DFT-PBEsol run on KLaHfTiO6 (F-43m), at 4 GPa finished: mean electron effective mass = 0.58 m_e
DFT-r2SCAN run on GaInS3 (R32) finished: mean electron effective mass = 0.10 m_e
DFT-PBE run on Ti3HfO8 (C2/m), +2% biaxial strain in the (100) plane finished: mean electron effective mass = 0.93 m_e
DFT-PBEsol run on Al2GaBAs4 (P-42m), +2.4% biaxial strain in the (001) plane (remark: doubtful: the gap is so narrow that the bands may be inverted) finished: mean electron effective mass = 0.21 m_e